Computed values

Compound	Space group	Functional	Remark	Result
orthorhombic perovskite LaInO<sub>3</sub>	-	r²SCANh	without LO-TO splitting	ω<sub>max</sub>(Γ) 627 cm-1
CuGa<sub>5</sub>Se<sub>8</sub> (copper gallium selenide)	No. 111	r2SCAN meta-GGA	-	E<sub>f</sub> -0.7 eV/atom